compound	symmetry	system	method	remark	result
β-silicon carbide	-	tantalum replacing carbon, off-centre Ta configuration, q = +1, n_def = 1 × 10^20 cm^-3, phonon–electron scattering omitted	HSE06 (partly with r2SCAN force constants) + T-matrix and Boltzmann transport	the same calculation in r2SCAN missed its lab check on dopants that give free carriers; from a small supercell, whose images affect the defect strongly	⟨τ_ph-def⁻¹⟩ at 2 THz (mass difference only) 3.8 ns⁻¹; ⟨τ_ph-def⁻¹⟩ at 3 THz (mass difference only) 47 ns⁻¹; ⟨τ_ph-def⁻¹⟩ at 4 THz (mass difference only) 670 ns⁻¹; ⟨τ_ph-def⁻¹⟩ at 6 THz (mass difference only) 150 ns⁻¹; ⟨τ_ph-def⁻¹⟩ at 8 THz (mass difference only) 68 ns⁻¹; ⟨τ_ph-def⁻¹⟩ at 12 THz (mass difference only) 78 ns⁻¹
indium gallium zinc oxide (ZnInGaO4)	R3m	sodium replacing gallium, ordered cell, defect charge -2, defect density 1e20 cm⁻³, scattering by free carriers not included	r2SCAN + T-matrix and Boltzmann transport	this method missed its lab check on dopants that give free carriers; the real, disordered material conducts heat much less well	⟨τ_ph-def⁻¹⟩ at 0.5 THz (mass difference only) 0.0025 ns⁻¹; ⟨τ_ph-def⁻¹⟩ at 1 THz (mass difference only) 0.038 ns⁻¹; ⟨τ_ph-def⁻¹⟩ at 1.5 THz (mass difference only) 0.19 ns⁻¹; ⟨τ_ph-def⁻¹⟩ at 2 THz (mass difference only) 0.54 ns⁻¹; ⟨τ_ph-def⁻¹⟩ at 3 THz (mass difference only) 0.95 ns⁻¹; ⟨τ_ph-def⁻¹⟩ at 4 THz (mass difference only) 3.1 ns⁻¹